Calculated properties

Task: estimate the PBE0 result for the Nb–Ca complex (Nb<sub>Hf</sub>–Ca<sub>Hf</sub>) in monoclinic hafnium oxide (remark: the host may rearrange around Ca_Hf–Nb_Hf(+1); the host may rearrange around Ca_Hf(0)).
Answer: binding energy (positive if they attract) (Ca_Hf(0) + Nb_Hf(+1) → Ca_Hf–Nb_Hf(+1)) 0.14 eV